Simulation summary

formula, symmetry, method, "abs. cross section per particle volume (small sphere in water, 400–700 nm) [μm²/μm³]", "abs. cross section per particle volume (small sphere in water, 700–1350 nm) [μm²/μm³]"
Sc₃Ru₂Pd, P4/mmm, r2SCAN, 17, 6.2
La₂NiCu₃Ga₄, P4̄m2, r2SCAN, 23, 5.6
HfZrCSb, P6₃mc, r2SCAN, 17, 5.5
Ti₂PdAl, Cmmm, r2SCAN, 17, 5.0